A neutral missing thallium atom (site 1 of 2) in Tl2ZnI4 (P21) (28-atom cell, from the pure elements) was studied in PBEsol, where its formation energy E_f equals 1.95 eV.

Within HSE06, a neutral missing germanium atom in Mo2Ru3Si3Ge2 (P2/m) (30-atom cell) is found to have a density of states within about 0.4 eV of the Fermi energy of 0.367 states/eV per atom.

The (10-10) surface plane of CuAuO2 (P63/mmc) (7.7 Å film) was studied in PBEsol, where its work function equals 5.87 eV.

Sc6Ru3Ir2 (Immm) was studied in r2SCAN+SOC, where its V/N equals 17.7 Å³/atom.

Within r2SCAN, a neutral interstitial carbon atom in ScNi6P4 (P-6m2) (33-atom cell, from the pure elements) is found to have a formation energy E_f of 2.38 eV.

Within r2SCAN, an iron dopant on an iridium site in Ba2IrO6 (P63mc) (1 in 4) is found to have a density of states within about 0.4 eV of the Fermi energy of 0.503 states/eV per atom, a spin polarization ratio near the Fermi energy of -6.87 %, a total spin moment ms of the cell of 6.897 Bohr magnetons and a largest local magnetic moment (spin contribution) of 2.193 Bohr magnetons.

Within r2SCAN+SOC, a neutral missing palladium atom (site 5 of 5) in La3ScPd12 (P4/mmm) (32-atom cell) is found to have a density of states within about 0.4 eV of the Fermi energy of 0.307 states/eV per atom.

Within HSE06, the (100) surface plane of Sr3Al2SnGe (Imm2) (4.3 Å film) (remark: doubtful: it includes the strain energy of another functional's geometry) is found to have a surface energy σ of 0.78 J m-2.

Within SevenNet-l3i5 (machine-learned potential), MgTi4N5 (Immm) is found to have a compression modulus of 272 GPa.

The (001) surface of WV2O6 (P42/mnm) (17.2 Å film) was studied in PBEsol (remark: doubtful: the cells may differ in a second way, such as a distortion that only some of them made, so their differences needn't come from the stated change), where its spin polarization ratio near the Fermi energy equals 37.67 %.

Within EAM (force field), Co2PtNi2 (C2/m) is found to have a min. optical phonon freq. at Γ (imag. as negative) of 133.6 cm-1.

A boron dopant on an aluminum site (next to 1 N) in In3Al2N4As (Cm) (1 in 6) was studied in HSEsol, where its density of states within about 0.4 eV of the Fermi energy equals 0.039 states/eV per atom.

A film with its surfaces parallel to the (110) planes of ScPtGaAl (about 12 Å thick (on the ordered crystal's own axes), with Lu for the outermost Sc) was studied in HSE12s, where its work function equals 3.12 eV.

Pb4Cd2Te3Se3 (C2) was studied in r2SCAN, where its formation energy per atom equals -0.55 eV/atom.

The (100) surface plane of Mo2Ge3 (C2/m) (11.1 Å film) was studied in BEEF-vdW (remark: doubtful: it includes the strain energy of another functional's geometry), where its surface energy σ equals 1.12 J m-2.

Within MACE-MPA-0 (machine-learned potential), Fe3Co3Ni2 (Fmmm) is found to have a formation energy per atom of -0.01 eV/atom.

A film with its surfaces parallel to the (100) planes of Sc2Pt5Zn (about 8 Å thick (on the ordered crystal's own axes), with Ir for the outermost Pt) was studied in r2SCAN, where its work function equals 4.04 eV.

Within PBEsol+U, a neutral interstitial copper atom in RbKTeF6 (P3) (27-atom cell) is found to have a total spin moment ms of the cell of 1 Bohr magnetons and a largest local magnetic moment (spin contribution) of 0.509 Bohr magnetons.

Within LDA, Y2Co12P7 (P-6) (remark: doubtful: the cells may differ in a second way, such as a distortion that only some of them made, so their differences needn't come from the stated change) is found to have a density of states within about 0.4 eV of the Fermi energy of 0.795 states/eV per atom, a spin polarization ratio near the Fermi energy of -15.35 % and a largest local magnetic moment (spin contribution) of 0.787 Bohr magnetons.

Se substituting for Sb (site 4 of 5) in In7PAsSb5 (P1) (1 in 10) was studied in HSE06, where its theoretical occupied-unoccupied gap equals 0.000 eV.

Within PBEsol, a neutral missing yttrium atom (site 3 of 3) in Y5S7 (C2/m) (36-atom cell, S-rich) is found to have a formation energy E_f of -0.98 eV.

Within HSE06, MgPtNiAl (F-43m) is found to have a density of states within about 0.2 eV of the Fermi energy of 0.369 states/eV per atom and an average Fermi velocity of 8.733 10⁵ m/s.

Within r2SCAN, Ta3Al2C (P4132) is found to have a lattice parameter a of 7.058 Å.

TaNbVO6 (Cm) was studied in SevenNet-l3i5 (machine-learned potential), where its V/N equals 13.1 Å³/atom.